| Compound | Symmetry | Case | Functional | Remark | Surface energy per unit area [J/m2] |
|---|---|---|---|---|---|
| tetragonal AlCo$_8$ (101) | I4/mmm | 9.4 Å thick layer | SevenNet-l3i5 (machine-learned potential) | - | 2.39 |
| trigonal Mn$_2$O$_6$Ti (10$\bar{1}$0) | P$\bar{3}$1m | 8.3 Å thick layer | PBEsol+U | not the ground state; doubtful: it includes the strain energy of another functional's geometry | 2.22 |